First-principles data

## Si(110) slab with H atoms on the remaining surface sites, band of the bend of SiH bonded to three Si (2 modes per cell) at the reacting site after the step SiH3* → SiH* + H2(g) (at two bonded surface atoms (Si-SiH3 and Si-H)), 1.3 nm² cell
PBEsol results
remark: not checked against measurements; the product may have lower forms
out-of-plane IR intensity per cell: 2.1 km/mol